When TiCuAl (#74) is calculated with r²SCAN, the formation energy is -0.4 eV/atom. When In$_{3}$AlAsSb$_{3}$ (#6) is calculated with HSE, the formation energy is -0.3 eV/atom. When Cu$_{2}$HfS$_{3}$ (#11) is calculated with optPBE-vdW (remark: doubtful: it includes the strain energy of another functional's geometry), the formation energy is -1.0 eV/atom. We ran SevenNet-0 (machine-learned potential) on Rb$_{2}$CsNbO$_{4}$ (#121) and found that its formation energy is -2.2 eV/atom. When Mn2Fe3 (C2/m) is calculated with r²SCAN (remark: doubtful: the run may have ended in a false, metastable or unconverged electronic or spin state), the formation energy is 0.2 eV/atom. When NbAsP (#12) is calculated with DFT-LDA, the formation energy is -0.7 eV/atom. When NbZn (#11) is calculated with AM05, the formation energy is 0.0 eV/atom. When Ga2S5 (C2/m) is calculated with rVV10, the formation energy is -0.5 eV/atom. When RuRh2In (Fm-3m) is calculated with BLYP (remark: doubtful: it includes the strain energy of another functional's geometry), the formation energy is 0.2 eV/atom. We ran r²SCAN on lanthanum indate (#194) and found that its formation energy is -2.8 eV/atom. We ran DFT-LDA on SrZrCu$_{2}$ (#123) (remark: doubtful: it includes the strain energy of another functional's geometry) and found that its formation energy is 0.1 eV/atom. We ran SevenNet-l3i5 (machine-learned potential) on LaPdMgGa$_{2}$ (#22) and found that its formation energy is -0.7 eV/atom. We ran HSE on Mo$_{2}$Ge (#162) (remark: doubtful: it relaxed to a cell whose proportions differ from the given one's by over 8%) and found that its formation energy is 0.5 eV/atom. We ran r²SCAN on Cu$_{2}$HgSiSeTe$_{3}$ (#8) and found that its formation energy is -0.2 eV/atom. When Cu$_{2}$In (#139) is calculated with SOGGA11, the formation energy is 0.0 eV/atom. In the lab, Cu2In (η, P63/mmc) shows a formation enthalpy of -24 kJ/mol. When Ti$_{2}$Ni$_{2}$InBi (#122) is calculated with HSE, the formation energy is -0.4 eV/atom. When InSnBi (#216) is calculated with DFT-LDA, the formation energy is 0.1 eV/atom. When SrCaMgAsSb (#36) is calculated with MS1, the formation energy is -1.1 eV/atom. We ran PET-OMAD-S (machine-learned potential) on YIn$_{6}$GaN$_{8}$ (#156) and found that its formation energy is -0.2 eV/atom. When MgZn$_{4}$Se$_{4}$Te (#44) is calculated with GGA-PBEsol, the formation energy is -0.7 eV/atom. When 2H delafossite copper aluminum oxide is calculated with WC, the formation energy is -2.1 eV/atom. We ran GGA-PBEsol on La$_{2}$ZnHfO$_{6}$ (#148) and found that its formation energy is -3.1 eV/atom. When Sc$_{2}$SnSi$_{3}$O$_{11}$ (#1) is calculated with rVV10, the formation energy is -2.8 eV/atom. We ran HSE on ZrZnGa$_{2}$ (#123) and found that its formation energy is -0.6 eV/atom.